Task: estimate the HSE06 result for AuCuLa₂ (R-3m) (lattice fixed to that of La₂PtAu).
Answer: density of states within about 0.2 eV of the Fermi energy 1.238 states/eV per atom and Fermi-surface average of vF 2.453 10⁵ m/s

Task: estimate the PET-OMat-S (machine-learned potential) result for Rh₃IrMn₂Ta₂ (Fmmm).
Answer: volume 15 Å³ per atom

Task: estimate the WC result for InCu₅Te (P4/mmm).
Answer: density of states within about 0.2 eV of the Fermi energy 0.298 states/eV per atom

Task: estimate the r²SCAN+rVV10 result for Ni₂Te (Cmcm).
Answer: volume 17 Å³ per atom

Experiment gives CdSe (P63mc) a band gap of 1.73 eV (bulk).
Q: What does HSE06 give for CdSe (P4₂/mnm)?
A: The computed lowest direct band-gap energy E_dir is 1.651 eV.

Q: What does r²SCAN+D3(BJ) give for TePCl (P3m1)?
A: The highest Γ-point phonon frequency of the simulation cell is 355.3 cm⁻¹.

Task: estimate the PBEsol result for Al₃MnTiZr₂ (P6mm).
Answer: incompressibility 104 GPa

Task: estimate the PBEsol result for ordered Ti₃Mo₀.₅W₁.₅Al (I4mm).
Answer: formation energy -0.2 eV/atom